First-principles data

formula & symmetry & system & theory & remark & result \\
\hline
bare NiSi(010), in the setting Pnma, whose b is the shortest axis & - & Si atom (bonded to 2 H and 2 Cl, and to Si of the surface) of intact adsorbed SiH2Cl2, coverage 0.89 per nm² & r2SCAN ΔSCF on r2SCAN+rVV10 geometries & its lab check passed, but had no case like this; the thin slab distorts; the surface is metastable, as it has a lower form; at best metastable, as a reacted form is lower & Si 2p3/2 BE (vs. E$_F$, one-point calibration to experiment) 100.61 eV; silicon 2p3/2 core-electron binding energy shift (ΔCEBE) from the same level in the substrate 1.04 eV; initial-state component of the Si 2p3/2 binding energy shift with respect to the substrate line 0.70 eV; final-state contribution to the Si 2p3/2 core-level shift relative to the substrate peak 0.34 eV \\
Ir cluster with 3 atoms on Ti(0001) & - & lowest form found, unreacted with the surface & r2SCAN+rVV10 & this method missed its lab check; the slab's magnetism may be an artefact & island binding energy per atom with respect to well-separated adatoms (> 0 if bound) 0.13 eV; single-atom removal energy, referenced to an isolated adatom on the surface 0.26 eV; E$_f$/atom, referenced to the bulk metal -0.59 eV; average binding energy per atom of the supported cluster, free-atom reference (positive = bound) 8.17 eV \\
amorphous TiO$_2$ surface bearing 4.1 OH groups per nm² & - & reaction O-H* + TiCl4 → O-TiCl3* + HCl at a full inhibitor layer of aniline (bound by aniline + OH* → C6H6N* + H2O; 2.7 per nm²), 1.46 nm² cell, gas at 10 Pa & transition-state theory on rev-vdW-DF2//r2SCAN+rVV10 & not checked against measurements; one patch of a glass that a learned potential made; with estimated vibrations & E$_a$(from adsorbed state, 250 °C) in the Arrhenius rate law 0.73 eV; log10 of the surface reaction rate constant relative to the adsorbed state, k in s⁻¹, T = 250 °C 6.0; log10 of the reactive sticking coefficient at 250 °C 0.0 \\
bare Si(001)-2×1 surface & - & reaction SiHCl(g) → SiHCl* (addition to dangling bonds; the Si atom bridges the two sites) at neighbouring atoms of two dimers in one row (bare Si and bare Si), 2.36 nm² cell & r2SCAN+rVV10 & not checked against measurements; a state with two lone dangling bonds may have a lower, spin-polarized form & energy of the product relative to the separated reactants -3.34 eV \\
Rh(111) with a terrace Cl density of 1.0 per nm² & - & etch step *RhCl + *Cl → RhCl2(g) (the Rh is an adatom, and takes Cl from the terrace), 0.99 nm² cell & transition-state theory on rev-vdW-DF2//r2SCAN+rVV10 & not checked against measurements; a higher saddle may lie on the way; its electronic state is in doubt; r2SCAN+rVV10's magnetism here may be an artefact; the products lie above the transition state & log10 of the rate constant for crossing the barrier (in s⁻¹) at 25 °C 11.1; log10 of the rate constant for crossing the barrier (in s⁻¹) at 250 °C 11.8; log10 of the rate constant for crossing the barrier (in s⁻¹) at 600 °C 12.1 \\
gas-phase DEA reaction e⁻ + ZrF → Zr⁻ + F & - & - & CCSD(T)//ωB97X-D3(BJ) & not checked against measurements; a ground state's spin is unsure; an atom's spin-orbit lowering may be too small & thermodynamic threshold (T = 0 K) 6.12 eV \\
a-InGaZnO (In:Ga:Zn = 5:1:3) & - & In atom (bonded to 5 O at 2.08 to 2.37 Å), defect-free, quenched sample 4 & r2SCAN with semicore states & such values missed their lab check, which had only other elements; a learned potential made the glass & C_Q(¹¹⁵In) 187 MHz \\
isolated neutral P–Br atom pair & - & lowest electronic state found, spin-unrestricted & scalar-relativistic r2SCAN & - & ⟨S²⟩ value at R = 1.1 Å 2.01; ⟨S²⟩ value at R = 1.2 Å 2.01; ⟨S²⟩ value at R = 1.3 Å 2.01; ⟨S²⟩ value at R = 1.4 Å 2.01; ⟨S²⟩ value at R = 1.5 Å 2.01; ⟨S²⟩ value at R = 1.6 Å 2.01 \\
MoO2(HCl)(NH2) adsorbed on Mo/N-terminated β-Mo2N(001) & - & - & rev-vdW-DF2 & a bond is so stretched that an adsorbate may be little more than its pieces; some starts fell apart, so it may be short-lived & r$_{max}$(Mo–O), adsorbate-internal bonds 1.86 Å \\
Ruddlesden-Popper phase Ca$_2$HfO$_4$ & - & stress-free, space group Pbca, the ideal Ruddlesden-Popper cell's axes a ≤ b & DFT-PBEsol & not checked against measurements & average bond angle at the anions bridging octahedra 147.4 °; largest absolute difference between a cell angle and 90° 1.3 ° \\
bare Cu(100) & - & ordered monolayer of the thiol C10H5F17S (R-SH → RS* + ½ H2, R = 1H,1H,2H,2H-perfluorodecyl), 2.25 molecules per nm², 1 per cell & rev-vdW-DF2 & not checked against measurements; without the metal adatoms that real thiolates bind & monolayer formation energy per molecule from the uncoated substrate and the vapor (negative values favorable) -2.07 eV; reaction energy per unit area relative to the uncoated surface and gas-phase molecules (negative = favorable) -4.7 eV/nm² \\
gaseous WO2(NMe2) & - & name: (dimethylamido)dioxotungsten & r2SCAN-D4//ωB97X-D3(BJ) & not checked against measurements & ionisation energy (vertical) 8.67 eV; adiabatic IP 8.02 eV; electron affinity (vertical) 1.39 eV; adiabatic EA 1.55 eV; E(neutral) − E(anion) at the anion's equilibrium geometry 1.62 eV \\
unsupported w-AlN(0001) film (P6_3mc, 7 cation layers) & - & bare & r2SCAN+rVV10 & not checked against measurements; unsure, as the film's gap is nearly or fully closed in r2SCAN+rVV10; only metastable; rough & ΔE(S→T) 1.8 eV \\
Pt & Fm$\bar{3}$m & unsupported 0.45-nm-thick nanosheet with (111) faces, made, 2 atomic layers, 300 K, current along [1-21] & RPBE on rescaled PBEsol geometries & not checked against measurements & ballistic conductance per unit width at E − E$_F$ = -0.2 eV 10.7 G₀/nm; ballistic conductance per unit width at E − E$_F$ = -0.1 eV 11.5 G₀/nm; ballistic conductance per unit width at E − E$_F$ = +0.1 eV 11.0 G₀/nm; ballistic conductance per unit width at E − E$_F$ = +0.2 eV 8.65 G₀/nm \\
model native oxide of Cu: Cu$_2$O(100), bridging OH coverage 5.6 per nm² & - & reaction Mo(cht)(CO)3 → Mo(cht)(CO)2* + CO (Mo(cht)(CO)3 = tricarbonyl(cycloheptatriene)molybdenum), 1.43 nm² cell, gas at 10 Pa & transition-state theory on r2SCAN+rVV10 & not checked against measurements & E$_a$ for desorption of the gaseous product (Arrhenius, 250 °C) 0.49 eV; log10 of the prefactor of desorption of the gaseous product in s⁻¹ at 250 °C 15.9; log10(k$_{des}$/s⁻¹) of the gaseous product at 250 °C 11.1 \\
hydroxylated monoclinic HfO2(001), with 7.6 bridging OH per nm² & - & N atom (in C6H16HfN2; bonded to 2 C and Hf, and to Hf of the surface) of the adsorbed product of the step O-H* + O-Hf(NEtMe)3* → (O)2Hf(NEtMe)2* + HNEtMe (earlier: Hf(NEtMe)4 binds at O-H and loses NEtMe as HNEtMe), coverage 0.95 per nm² & HSE06 ΔSCF on r2SCAN+rVV10 geometries & its lab check passed, but had no case like this; the product may have lower forms & N 1s BE (vs. E$_{vac}$ of the adsorbate-free surface, one-point calibration to experiment) 402.97 eV \\
gaseous W(CO)3(N2)⁻ & - & anion of: tricarbonyl(dinitrogen)tungsten & ωB97M-V//ωB97X-D3(BJ) & - & 2S+1 (ground state) 2 \\
[Si(C$_2$H$_5$O$_2$)(OH)$_3$] (solvent: water) & - & tetrahedral, singlet, ligand bound by 1 alcohol O, protonated at alcohol O; ligand, in any protonation state: ethylene glycol & B3LYP-D4/C-PCM with 12 explicit outer waters & - & mean bond length from Si to the ligand's alcohol O 1.645 Å; average Si–OH bond length 1.632 Å; number of hydrogen bonds accepted from the solute by outer-shell water molecules 3; number of H-bonds accepted from outer-shell waters 4 \\
rutile SnO$_2$ & P4$_2$/mnm & native O interstitial, charge +1, spin 1/2, about C1 symmetry & DFT-HSE06 & - & sum of O atomic spin populations 1.00 electrons; sum of Sn atomic spin populations 0.00 electrons \\
the transition state of the gas-phase abstraction GeCl4 + H → GeCl3 + HCl & - & doublet path & ωB97X-D3(BJ) & - & d(Ge–Cl) of the breaking bond 2.25 Å; MBO of the breaking Ge–Cl bond 0.83; length of the forming H–Cl bond 1.63 Å; Mayer bond order between the bond-forming H and Cl atoms 0.34 \\
B2 AuCd & Pm-3m & - & DFT-HSE06 & not checked against measurements; the lattice has imaginary phonons at 295 K in one or more functionals & ballistic conductance per unit area across the (001) plane 0.809 ×10¹⁵ S/m²; ballistic conductance per unit area across the (110) plane 0.790 ×10¹⁵ S/m²; ballistic conductance per unit area across the (111) plane 0.827 ×10¹⁵ S/m²; mean ballistic G/A, averaged over all planes 0.804 ×10¹⁵ S/m² \\
gaseous InH(NH2)2 & - & name: diamidohydridoindium & binary-encounter-Bethe (BEB) theory on Hartree-Fock orbitals with an ωB97M-V threshold & not checked against measurements & k$_{iz}$ (Maxwellian, T$_e$ = 2 eV) 3.2e-16 m³/s; k$_{iz}$ (Maxwellian, T$_e$ = 3 eV) 2.3e-15 m³/s; k$_{iz}$ (Maxwellian, T$_e$ = 5 eV) 1.4e-14 m³/s; k$_{iz}$ (Maxwellian, T$_e$ = 10 eV) 6.8e-14 m³/s \\
a single H adatom on bare GaN(10-10) & - & - & r2SCAN+rVV10 & this method missed its lab check on barriers & hopping barrier along the easiest diffusion direction 2.062 eV; hopping diffusion barrier along the second easiest direction 2.423 eV \\
amorphous In-Ga-Zn oxide (In:Ga:Zn = 5:1:6) & - & O atom (bonded to 1 In, 1 Ga and 2 Zn at 1.88 to 2.53 Å), defect-free, quenched sample 3 & LAK on r2SCAN geometries & such values missed their lab check; a learned potential made the glass & C_Q(¹⁷O) 3.09 MHz \\
wurtzite GaN alloyed with Li and Ti at 12.5% and 25% of the cation sites, respectively & - & stress-free, one quasi-random Ga30Ti12Li6N48 cell, single domain & DFT (LDA) & not checked against measurements & piezoelectric tensor element e31 -0.44 C/m²; piezoelectric tensor element e15 -0.17 C/m²; effective thin-film piezoelectric coefficient e$_{31}$,f -1.17 C/m² \\
3-layer H-MoTe$_2$ with AbA CaC AbA stacking & - & sites lettered from the bottom, anions in capitals, in an applied vertical field D/ε0, positive upward, atoms held fixed, steps are vacuum above minus below, without the applied field's own drop & r2SCAN+rVV10 & not checked against measurements & dipole potential step at E$_{ext}$ = -2 V/nm -3776.1 mV; dipole potential step at E$_{ext}$ = -1 V/nm -1887.9 mV; dipole potential step at E$_{ext}$ = -0.4 V/nm -755.3 mV; dipole potential step at E$_{ext}$ = 0 V/nm 0.0 mV; dipole potential step at E$_{ext}$ = 0.4 V/nm 755.3 mV; dipole potential step at E$_{ext}$ = 1 V/nm 1887.9 mV \\
a-InGaZnO (In:Ga:Zn = 1:1:4) & - & In atom (bonded to 6 O; 3.07 Å from the defect) at interstitial H (charge +1; as a hydroxyl; nearest metals Zn at 2.4 Å, Zn at 2.4 Å, Zn at 2.5 Å, Zn at 2.7 Å and Zn at 2.8 Å) & DFT-r2SCAN & such values missed their lab check, which had only other elements; a learned potential made the glass & C_Q(¹¹⁵In) 280 MHz; EFG asymmetry parameter η 0.64 \\
CH$_3$N(CH$_3$)CH$_2$C(CH$_3$)O on the Al-terminated (001) surface of θ-phase CuAl$_2$ & - & - & detailed balance with unit sticking on RPBE//rev-vdW-DF2 & the same calculation in rev-vdW-DF2 missed its lab check on binding energies & log₁₀ of the desorption rate coefficient in s⁻¹ at 200 °C 6.3; log₁₀ of the desorption rate coefficient in s⁻¹ at 300 °C 8.8; log₁₀ of the desorption rate coefficient in s⁻¹ at 400 °C 10.4 \\
isolated neutral Ar–Sr atom pair & - & lowest electronic state found, relative to the separate atoms & scalar-relativistic CCSD(T) & not checked against measurements & interaction potential at an internuclear distance of 0.9 Å 210.6 eV; interaction potential at an internuclear distance of 1 Å 142.7 eV; interaction potential at an internuclear distance of 1.2 Å 70.58 eV; interaction potential at an internuclear distance of 1.3 Å 50.39 eV; interaction potential at an internuclear distance of 1.4 Å 36.20 eV; interaction potential at an internuclear distance of 1.5 Å 26.18 eV \\
gas-phase dissociation Mo(O)EtCl → MoOCl + C2H5 & - & - & r2SCAN-D4//ωB97X-D3(BJ) & not checked against measurements; a ground state's spin is unsure & bond cleavage energy at 0 K 2.40 eV \\
the gas-phase ion-pair formation e⁻ + MoSF → MoF⁺ + S⁻ + e⁻ & - & - & r2SCAN-D4//ωB97X-D3(BJ) & not checked against measurements & thermodynamic threshold (T = 0 K) 10.80 eV \\
free-standing ZrO$_2$ slab (parent phase: monoclinic P21/c, orientation: (100), cation layers: 6) & - & with 2 × (O replaced by NH) on each face per 28 Å² cell & r2SCAN+rVV10 & the same calculation in HSE06 missed its lab check; sensitive to the arrangement of H; the k-mesh can miss a band edge & ionisation energy from the bulk band edge (mean of both faces) 6.16 eV \\